{"formula": "InGaZnO4 (amorphous, quench rate = 3 K/ps)", "case": "O atom (neighbours Ga at 1.77 Å (which has 3 O), Zn at 1.96 Å (4 O), In at 2.19 Å (5 O); 3.48 Å from the defect) at an O vacancy (charge +2; the missing O was bonded to 1 Ga and 2 Zn; nearest metals Zn at 2.2 Å, Ga at 2.7 Å, Zn at 2.8 Å, Zn at 3.0 Å and Ga at 3.5 Å), 1 eV broadening, energies calibrated against the measured ZnO peak", "xc": "r2SCAN with a full core hole", "remark": "such values missed their lab check; a learned potential made the glass; includes a lasting rearrangement of the glass", "X-ray absorption peak energy Ep (O K edge, 5th of 5 peaks) [eV]": 545.6}
{"formula": "amorphous Ga-Zn mixed oxide with a molar Ga-to-Zn ratio of 1:1", "case": "O atom (neighbours Zn at 1.90 Å (which has 4 O), Zn at 1.91 Å (4 O), Zn at 1.93 Å (4 O)), defect-free, melt-quenched sample 6, broadened by 1 eV, energy scale aligned to the experimental peak of ZnO", "xc": "r2SCAN with a full core hole", "remark": "such values missed their lab check; a learned potential made the glass", "X-ray absorption peak energy Ep (O K edge, 5th of 5 peaks) [eV]": 546.1}